Computed values

CuN3 [I41/amd], (100) surface, ending in N over CuN and, on the other side, ending in CuN3 over N by r2SCAN+rVV10 → mean specific surface energy 0.24 J/m², average isotropic surface stress (positive = tensile) 0.4 N/m
(10-11)-oriented CaSc3(BO3)4 surface [R32], O termination above O and B and, on the other side, O termination above O and Sc by r2SCAN → mean specific surface energy 0.69 J/m², average isotropic surface stress (positive = tensile) 1.3 N/m
Ba5Bi2P [C2/c], (001) surface, ending in half a plane of Ba over Ba and BaBi by r2SCAN+rVV10 → mean specific surface energy 0.54 J/m², average isotropic surface stress (positive = tensile) 0.3 N/m
(211)-oriented BiCu2O4 surface [I4_1/a], BiO termination above O and, on the other side, O termination above Cu by r2SCAN → mean specific surface energy 0.83 J/m², average isotropic surface stress (positive = tensile) 1.3 N/m
(10-11)-oriented CaScMg6 surface [P-6m2], 2 Mg termination above 2 Mg and ScMg and, on the other side, CaMg termination above ScMg by r2SCAN → mean specific surface energy 0.87 J/m², average isotropic surface stress (positive = tensile) 0.8 N/m
CaAu3Al7 [R-3c], (10-11) surface, ending in AuAl over Ca and, on the other side, ending in Al over Al and AuAl by r2SCAN → mean specific surface energy 1.22 J/m², average isotropic surface stress (positive = tensile) 0.5 N/m
(100)-oriented Y4Fe3B6 surface [C2/m], Y termination above FeB2 and, on the other side, Fe termination above 2 B by r2SCAN → mean specific surface energy 1.79 J/m², average isotropic surface stress (positive = tensile) 1.9 N/m
Ga8As7N [F-43m], (111) surface, ending in half a plane of Ga over 3 Ga and, on the other side, ending in half a plane of Ga over As3N by r2SCAN → mean specific surface energy 1.02 J/m², average isotropic surface stress (positive = tensile) 0.9 N/m
(101)-oriented Hg4CdTeSe4 surface [I-4m2], Hg termination above Se and Hg and, on the other side, Te termination above Hg by r2SCAN+rVV10 → mean specific surface energy 0.37 J/m², average isotropic surface stress (positive = tensile) 0.3 N/m
(100)-oriented ZrIn surface [P4/mmm], In termination above Zr and, on the other side, Zr termination above In by r2SCAN → mean specific surface energy 1.68 J/m², average isotropic surface stress (positive = tensile) 0.9 N/m
BaBOF3 [P21/c], (010) surface, ending in F over B and, on the other side, ending in F over Ba by r2SCAN → mean specific surface energy 0.69 J/m², occupied surface-state energy relative to the VBM 0.24 eV, energy of the lowest unoccupied surface state below the CBM 1.28 eV, average isotropic surface stress (positive = tensile) 0.8 N/m
Y3ZrZn4 [P4/mmm], (001) surface, ending in Y over Zn, Y, Zn and Zr and, on the other side, ending in Zn over Y, Zn and Zr by r2SCAN → mean specific surface energy 1.41 J/m², average isotropic surface stress (positive = tensile) 1.2 N/m
Ca2W3O8 [Cm], (22-3) surface, ending in WO2 (out of Ca2W3O8) over Ca2W2O6 (out of Ca2W3O8) and Ca2W3O8 by r2SCAN+U → mean specific surface energy 1.51 J/m², occupied surface-state energy relative to the VBM 0.41 eV, average isotropic surface stress (positive = tensile) 0.0 N/m
(100)-oriented MgZr3N surface [Pm-3m], Zr2N termination above MgZr and, on the other side, MgZr termination above Zr2N by r2SCAN → mean specific surface energy 1.63 J/m², average isotropic surface stress (positive = tensile) 2.1 N/m
AgCuZnGeTe4 [I-4], (001) surface, ending in half a plane of AgCu over 2 Te by r2SCAN+rVV10 → mean specific surface energy 0.59 J/m², average isotropic surface stress (positive = tensile) 0.2 N/m
(100)-oriented Ir3Si4 surface [Pnma], Si termination above Si and 2 Ir and, on the other side, Si termination above Ir by r2SCAN → mean specific surface energy 1.95 J/m², average isotropic surface stress (positive = tensile) 0.3 N/m
(110)-oriented Ti4TaN4 surface [I4/m], Ta termination above TiN and, on the other side, TiN termination above TiN and TiN by r2SCAN → mean specific surface energy 2.76 J/m², average isotropic surface stress (positive = tensile) 2.0 N/m
(10-11)-oriented Au2Ga2Sn surface [P6_3/mmc], GaSn termination above Au and, on the other side, Au termination above Ga by r2SCAN → mean specific surface energy 0.78 J/m², average isotropic surface stress (positive = tensile) 0.2 N/m
(10-11)-oriented Y2Co7 surface [R-3m], Y termination above Co and, on the other side, Co termination above Y by r2SCAN → mean specific surface energy 1.71 J/m², average isotropic surface stress (positive = tensile) 2.3 N/m
MgCu2 [Fd-3m], (111) surface, ending in Mg over Cu and, on the other side, ending in 3 Cu over Mg by r2SCAN → mean specific surface energy 1.41 J/m², average isotropic surface stress (positive = tensile) 0.3 N/m
Ag2Ga2Te3Se [C2], (11-1) surface, ending in GaTe over AgTe and, on the other side, ending in Se over AgGa by r2SCAN+rVV10 → mean specific surface energy 0.41 J/m², average isotropic surface stress (positive = tensile) 0.7 N/m
(101)-oriented ZrMn4Al8 surface [I4/mmm], Al termination above Al and Mn2Al2 and, on the other side, ZrMn2Al2 termination above Al by r2SCAN → mean specific surface energy 1.72 J/m², average isotropic surface stress (positive = tensile) 0.1 N/m
Pt5InSi [P4/mmm], (001) surface, ending in PtIn over 2 Pt and, on the other side, ending in 2 Pt over Si by r2SCAN → mean specific surface energy 1.69 J/m², average isotropic surface stress (positive = tensile) 2.9 N/m
α-Si3N4 [P31c], (10-10) surface, ending in 2 Si over N and, on the other side, ending in Si over Si and 2 N by r2SCAN → mean specific surface energy 2.86 J/m², average isotropic surface stress (positive = tensile) -1.6 N/m; vs measured: Si3N4 (phase not stated): mean surface energy 1.8 J/m² (clean powder)